{"compound": "reaction Al(CH3)2Cl* → Al(CH3)Cl* + CH3* on Al-terminated RuAl(100) precovered with 2.5 Me-amd per nm²", "system": "1.61 nm² cell, Me-amd: N,N'-dimethylacetamidinate", "method": "rev-vdW-DF2", "remark": "this method missed its lab check on clean surfaces' barriers; the layer rearranges into a higher form than its reference, and a lower one may exist", "activation barrier from the adsorbed reactant [eV]": 0.87}
{"compound": "the reaction AlH2(CH3)* → AlH2* + CH3* on Al/Cu-terminated η2-CuAl(001) (axes b < c < a)", "method": "optB88-vdW//rev-vdW-DF2", "remark": "this method puts whole depositions too far uphill", "reaction energy (each species adsorbed separately) [eV]": 0.12}
{"compound": "baddeleyite (ZrO₂)", "system": "Zr-site La adjacent to Zr-site La (La_Zr–La_Zr), charge -1, spin 1/2, about C1 symmetry, nucleus: O with 3 Zr at 2.05 to 2.18 Å, 2.84 Å from the atom with the most spin", "method": "HSE06", "remark": "this charge is never the stable one", "principal ¹⁷O hyperfine value (smallest in size) [MHz]": -0.86, "principal ¹⁷O hyperfine value (middle in size) [MHz]": -1.04, "principal ¹⁷O hyperfine value (largest in size) [MHz]": -15.8, "core-polarization part of the isotropic ¹⁷O hyperfine coupling [MHz]": 4.02}
{"compound": "reaction Ir(MeCp)(cod)* → Ir(cyclo[C(CH2)CHCHCHCH])(cod)* + H* on Ir(211) precovered with 1.1 (MeCp) per nm²", "system": "1.82 nm² cell, cod: 1,5-cyclooctadiene", "method": "rev-vdW-DF2", "remark": "this method missed its lab check on clean surfaces' barriers; it binds differently on the clean surface", "energy of the transition state less that on the clean surface, both relative to the gas [eV]": 0.50}
{"compound": "gaseous AsH2(SiMe3)", "system": "name: (trimethylsilyl)arsine", "method": "binary-encounter-Bethe (BEB) theory on Hartree-Fock orbitals with an ωB97M-V threshold", "remark": "this method missed its lab check", "peak total electron-impact ionization cross section [Å²]": 16.8}
{"compound": "splitting of CCHCHCC* into CHCHC* + C2* on the mixed silicon/titanium-terminated Ti₅Si₃(0001) surface", "method": "harmonic transition-state theory on rev-vdW-DF2", "remark": "this method missed its lab check on barriers; the program warned about an electronic state; an adsorbed atom has sunk below the surface", "log10 of the backward rate constant in s⁻¹ (300 °C, per site at unit coverages)": -16.2}
{"compound": "θ-Al₂O₃", "space_group": "C2/m", "system": "O vacancy adjacent to Al-site Ga (V_O–Ga_Al), charge +1, spin 1/2, on the Al site with 4 O at a mean 1.77 Å and the O site with 3 Al at a mean 1.83 Å, about Cs symmetry, nucleus: Ga with 3 O at 1.83 to 1.87 Å, part of the defect and with the most spin", "method": "r2SCAN on HSE06 geometries", "remark": "this charge is never the stable one; the isotropic part lacks core polarization; in a test radical the isotropic part was over 25% off the all-electron value", "isotropic ⁶⁹Ga hyperfine coupling a [MHz]": 2313, "axial ⁶⁹Ga hyperfine coupling b (A∥ = a + 2b) [MHz]": 86.7}
{"compound": "β-Si₃N₄(0001) with respective NH₂ and NH surface densities of 6.0 and 6.0 nm⁻²", "system": "reaction N-H* + N-Zr(C5H5)(NMe2)2* → (N)2Zr(C5H5)(NMe2)* + HNMe2 (later ligand exchange; following N-H* + ZrCp(NMe2)3 → N-Zr(C5H5)(NMe2)2* + HNMe2; the grafted Zr is bonded to one NH of the surface), cell area 1.50 nm²", "method": "r2SCAN+rVV10", "highest occupied level of the slab (before the step, relative to vacuum) [eV]": -4.34, "lowest unoccupied level of the slab (before the step, relative to vacuum) [eV]": -0.77}
{"compound": "amorphous phase of In-Ga-Zn-O with 2:1:3 cation stoichiometry", "system": "O atom (bonded to 1 In and 2 Ga; 3.34 Å from the defect) at interstitial H (charge -1; as a hydroxyl; nearest metals Zn at 2.3 Å, Zn at 2.4 Å, Ga at 2.7 Å, Zn at 2.9 Å and Ga at 3.0 Å)", "method": "HSE06 on r2SCAN geometries", "remark": "such values missed their lab check; a learned potential made the glass; it may ionize in a larger cell; metals trap two of the electrons, and in HSE06 such forms are almost never as stable as charge +1", "quadrupole coupling C_Q of ¹⁷O [MHz]": 5.51}
{"compound": "amorphous InGaZnO₄ with 6.9 OH/nm²", "system": "band of the O-H stretch of hydrogen-bonded OH bonded to Ga and In (the higher in wavenumber of 2 such; one mode per cell) at the reacting site after the step O-H* + MoO2Cl2 → O-MoO2Cl* + HCl, 1.2 nm² surface cell", "method": "r2SCAN+rVV10", "remark": "not checked against measurements; one small patch, and a learned potential made the glass; the product may have lower forms", "infrared intensity (per cell, field normal to the surface) [km/mol]": 82}
{"compound": "amorphous indium zinc oxide with an atomic In:Zn ratio of 2:1", "system": "O atom (neighbours Zn at 2.06 Å (which has 4 O), In at 2.12 Å (5 O), In at 2.16 Å (5 O), In at 2.52 Å (6 O); 1.9 Å from the defect) at an O vacancy (charge +2; the missing O was bonded to 3 In; nearest metals In at 1.9 Å, In at 2.2 Å, In at 2.5 Å, In at 3.0 Å and In at 3.2 Å)", "method": "r2SCAN ΔSCF", "remark": "not checked against measurements; a learned potential made the glass; without the cell's charged background, about 0.2 eV higher per unit of positive charge", "core-level O 1s binding-energy shift (relative to its element's mean in the defect-free film) [eV]": 0.15}
{"compound": "initially bare Ge(100), with buckled dimers (p(2×2)), then modified (added HCl: 4.7 per nm²)", "system": "recoil ejection of Cl from the surface, kick along the outward normal to the Cl atom, which has 1 Cl-Ge bond to the surface and is outermost, 1.28 nm² cell at 0 K", "method": "RPBE on r2SCAN geometries", "remark": "the same calculation in r2SCAN missed its lab check on differences between elements' cohesive energies", "frozen-atom removal energy (to take neutral Cl far away with every atom frozen) [eV]": 3.44}
{"compound": "polar orthorhombic (Pca21) Hf₀.₅Zr₀.₅O₂ with La on 3.12% of the cation sites and H on 1.56% of the anion sites", "system": "zero pressure, single Zr₁₆Hf₁₅LaO₆₃H SQS realization, lowest switching path found with all atoms free to move independently, 32 f.u.", "method": "r2SCAN+rVV10", "volume per cation site (at the transition state) [Å³]": 33.55, "theoretical band gap (at the transition state) [eV]": 4.45}
{"compound": "NH₃-promoted Si–N hydrolysis of the silicon nitride model cluster Si(NH₂)(OH)₂-N(SiH₃)₂ in water", "system": "associative pathway, 3 additional explicit waters, etchant concentration 1 mol/L", "method": "ωB97M-V/SMD//B3LYP-D4", "remark": "this method missed its lab check", "electronic energy of the third intermediate relative to the separated reactants (adduct) [kJ/mol]": -11.5, "electronic energy of the fourth transition state relative to the separated reactants (Si-N breaks and H transfer) [kJ/mol]": -11.0, "electronic energy of the product complex relative to the separated reactants [kJ/mol]": -98.0}
{"compound": "intermediate in the aqueous cleavage of the Si-O bond of Si(CH2OH)(OH)2-OSiH3 (a cluster model of a low-k film or a silane's monolayer) by water (helped by H3PO4)", "system": "3 further explicit waters, etchant at 1 mol/L, associative path; at this point: adduct", "method": "B3LYP-D4/C-PCM", "Si-O distance (bond to the leaving group) [Å]": 1.800}
{"compound": "antiparallel bilayer of CdI₂-type ZnBr₂ on GaSe in AbbA BaC stacking", "system": "stacking listed bottom to top, anions in uppercase, layers strained to a common in-plane lattice constant", "method": "rev-vdW-DF2 with spin-orbit coupling", "remark": "not checked against measurements", "theoretical band gap [eV]": 1.80}
{"compound": "GaAs", "space_group": "F4̄3m", "system": "Ni_Ga at the As core of the 90° Shockley partial dislocation, Burgers vector 1/6⟨112⟩, line along ⟨110⟩, glide plane (111), core structure: glide set, with the double-period reconstruction, one defect per 16.0 Å of line", "method": "HSE06 on r2SCAN geometries", "remark": "not checked against measurements; includes the potential of a charged line, which depends on the cell", "transition level above the bulk valence band (-1/-2, at the core) [eV]": 0.46}
{"compound": "amorphous gallium zinc oxide with an atomic Ga:Zn ratio of 1:1", "system": "Ga atom (neighbours O at 1.82, 1.90, 1.98 and 2.25 Å; H at 1.67 Å; nearest metal Zn at 2.87 Å; 1.67 Å from the defect) at an O vacancy holding two H (charge 0; as two H on metals; the missing O was bonded to 2 Ga and 1 Zn; nearest metals Ga at 1.8 Å, Zn at 2.0 Å, Zn at 3.0 Å, Zn at 3.1 Å and Ga at 3.2 Å)", "method": "LAK on r2SCAN geometries", "remark": "such values missed their lab check; a learned potential made the glass; includes a lasting rearrangement of the glass", "quadrupole coupling C_Q of ⁷¹Ga [MHz]": -16.2, "field-gradient asymmetry η": 0.55}
{"compound": "gas-phase reaction of WOCl₄ with CH₃C(O)OH giving WO(CH₃C(O)O)Cl₃ and HCl", "method": "transition-state theory with Eckart tunneling on PW6B95-D3(BJ)//ωB97X-D3(BJ)", "remark": "the same calculation in ωB97M-V missed its lab check on rates; overstated, as the saddle lies below the reactants", "log10 of the rate constant in cm³ molecule⁻¹ s⁻¹ (100 °C, high-pressure limit)": -13.1, "log10 of the rate constant in cm³ molecule⁻¹ s⁻¹ (200 °C, high-pressure limit)": -13.4, "log10 of the rate constant in cm³ molecule⁻¹ s⁻¹ (300 °C, high-pressure limit)": -13.6, "log10 of the rate constant in cm³ molecule⁻¹ s⁻¹ (400 °C, high-pressure limit)": -13.7}
{"compound": "bare θ-TaN(0001), ending in Ta", "system": "surface Ta atom (bonded to H and 3 N; level with the adsorbate-free surface's top heavy atom; one of 2 alike) beside reacted hexafluoroacetylacetone (enol) (split into C5HF6O2 (on Ta) and H (on Ta)), at a coverage of 1.12/nm²", "method": "r2SCAN+rVV10", "remark": "the surface is metastable, as it has a lower form; other products may be lower", "bond length Ta-H [Å]": 2.04, "shortest bond length Ta-N [Å]": 2.19, "longest bond length Ta-N [Å]": 2.26}
{"compound": "AlN", "system": "N vacancy adjacent to Al-site Sc (V_N–Sc_Al), charge 0, spin 1/2, about Cs symmetry, nucleus: Al with 3 N at 1.89 to 1.92 Å, 2.99 Å from the atom with the most spin, mean of 2 alike", "method": "DD-PBE0 on HSE06 geometries", "remark": "the sign means little, as η is near 1", "quadrupole coupling eQVzz/h of ²⁷Al [MHz]": -5.15}
{"compound": "interstitial O near the interface of SiO₂ on Si₀.₅Ge₀.₅(001) strained to Si", "system": "depth 3.7 Å in amorphous SiO₂ measured from interface 2, bonds to 1 O and 1 Si in the 0 charge state and to 2 Si in the -2 state", "method": "HSE06", "remark": "one site in one model; one charge is only metastable; not converged with the cell's size; its depth differs with its charge; this method missed its lab check", "transition level above valence band of Si0.5Ge0.5 (0/-2) [eV]": -0.40, "transition level below conduction band of Si0.5Ge0.5 (0/-2) [eV]": 1.14, "transition level above valence band of amorphous SiO2 (0/-2) [eV]": 4.05, "transition level below conduction band of amorphous SiO2 (0/-2) [eV]": 3.42, "transition level above valence band of Si0.5Ge0.5 (-1/-2) [eV]": -0.41, "transition level below conduction band of Si0.5Ge0.5 (-1/-2) [eV]": 1.14}
{"compound": "amorphous gallium zinc oxide with an atomic Ga:Zn ratio of 5:1", "system": "O atom (bonded to 3 Ga; 2.63 Å from the defect) at an O vacancy holding two H (charge +2; as one H on metal and a hydroxyl; the missing O was bonded to 3 Ga; nearest metals Ga at 1.6 Å, Ga at 2.6 Å, Ga at 3.0 Å, Ga at 3.3 Å and Ga at 3.3 Å)", "method": "HSE06 on r2SCAN geometries", "remark": "such values missed their lab check; a learned potential made the glass", "quadrupole coupling C_Q of ¹⁷O [MHz]": 5.62}
{"compound": "gas-phase protolysis of SiH₂(CH₃)(N(CH₃)₂) by H₂ to SiH₃N(CH₃)₂ + CH₄", "method": "transition-state theory with Eckart tunneling on PBE0-D3(BJ)//ωB97X-D3(BJ)", "remark": "the same calculation in ωB97M-V missed its lab check on rates", "log10 of the rate constant in cm³ molecule⁻¹ s⁻¹ (100 °C, high-pressure limit)": -47.1, "log10 of the rate constant in cm³ molecule⁻¹ s⁻¹ (200 °C, high-pressure limit)": -40.0, "log10 of the rate constant in cm³ molecule⁻¹ s⁻¹ (300 °C, high-pressure limit)": -35.2, "log10 of the rate constant in cm³ molecule⁻¹ s⁻¹ (400 °C, high-pressure limit)": -31.8}
{"compound": "clean Ta(110)", "system": "surface Ta atom (bonded to 10 Ta, and to W and Cl of the adsorbate; 0.1 Å below the adsorbate-free surface's top heavy atom) beside the adsorbed product of the step WCl4* → WCl3* + Cl* (earlier: WCl5 dissociates at its bond to Cl), at a coverage of 0.81/nm²", "method": "r2SCAN on r2SCAN+rVV10 geometries", "remark": "the product may have lower forms", "Bader charge of Ta (ground state) [e]": 0.20, "Bader charge of Ta (with the core hole, counting its charge) [e]": -0.54}
{"compound": "C", "space_group": "Fd3̄m", "system": "Fe at a substitutional site (Fe_C), lowest formation energy configuration for each q", "method": "r²SCAN", "relaxation volume (charge 0) [Å³]": 7.9, "slope of the formation energy with tensile biaxial strain in the (001) plane (charge 0) [meV/%]": -399, "slope of the formation energy with tensile strain under uniaxial stress along [110] (charge 0) [meV/%]": -197}
{"compound": "the gas-phase dissociative ionization e⁻ + Nb(NMe2)3 → Nb(NMe2)2 + NMe2⁺ (rearranged) + 2 e⁻", "method": "PBE0-D3(BJ)//ωB97X-D3(BJ)", "remark": "not checked against measurements", "thermochemical threshold energy at 0 K [eV]": 9.14}
{"compound": "amorphous Al2O3 on amorphous In3GaZn2O8", "system": "O atom (bonded to 1 S at 1.61 Å, 1 Al at 1.93 Å and 1 In at 2.35 Å; bonded to the added S; 1.8 Å into the amorphous In3GaZn2O8 from the interface) at an O vacancy with added S (charge +6; 1.1 Å into the amorphous In3GaZn2O8 from the interface) in a stack", "method": "HSE06", "remark": "one small model of the interface; includes a wider rearrangement of the stack; an unsure alignment; atoms move off their sites; the passivant doesn't stay bonded at the defect", "intrinsic-atomic-orbital (IAO) charge of O (ground state) [e]": -0.76}
{"compound": "ZrSiO₄", "space_group": "I4₁/amd", "system": "O-site F (F_O), spin state with total moment 0 μB for defect charge +1 and 1 μB for defect charge 0", "method": "HSE06", "remark": "one charge is never the lowest (negative U); from an extrapolated curve; such values missed their lab check", "relaxation energy (charge 0, from the geometry of charge +1) [eV]": 0.81, "Huang Rhys factor (charge 0, from the geometry of charge +1)": 15}
{"compound": "aqueous cleavage of the Si-N bond of SiCl(OH)2-NHSiH3 (a cluster model of nitride with leftover Cl) by F⁻", "system": "associative pathway, 3 additional explicit waters, etchant concentration 1 mol/L", "method": "LC-ωPBE-D3(BJ)/SMD//B3LYP-D4", "remark": "this method missed its lab check; ωB97M-V's Si-N barriers are far below those from measured etch rates", "log10 of the Eyring rate per bond in s⁻¹ (25 °C, 1 mol/L of etchant)": -0.3}
{"compound": "gas-phase reaction Ni(CO)3(NCMe) → Ni(CO)2(NCMe) + CO", "system": "NCMe: acetonitrile", "method": "ωB97M-V//PBE0-D3(BJ)", "remark": "this method missed its lab check; unsure, as CCSD(T) disagrees", "Gibbs energy of reaction at 500 K and 1 bar [kJ/mol]": 10, "Gibbs energy of reaction at 700 K and 1 bar [kJ/mol]": -23}
{"compound": "vacuum-separated Hf₀.₅Zr₀.₅O₂ (100) slab containing 8 cation planes and constructed from the tetragonal structure (space group P42/nmc)", "system": "hkl relative to a 3.6 Å × 3.6 Å × 5.2 Å cell, alternating Hf and Zr cation planes, each surface covered with 4 H₂O per 37 Å² cell", "method": "one-shot HSE06 on r2SCAN+rVV10 orbitals and geometries", "remark": "not checked against measurements; the bare film is only metastable; it may have no barrier to the lower form; some molecules are loosely bound and turn easily; sensitive to the arrangement of H; only metastable", "change in ionisation energy from the bare film (from the bulk band edge, mean of both faces) [eV]": 0.14}